Simulation summary

crystal	space group	case	functional	result
CuCoPdO4	No. 74	at a temperature of 300 K	r2SCAN+U	wavenumber below which modes carry 50% of the heat in a polycrystal with 100 nm grains 97 cm-1; wavenumber below which modes carry 90% of the heat in a polycrystal with 100 nm grains 299 cm-1
Nd2HgO4	C2/m	-	r2SCAN	Fröhlich polaron constant α of conduction electrons 2.54; Eb (electron polaron) 153 meV; effective mass of the electron polaron 2.0 m_0; average LO phonon energy 58 meV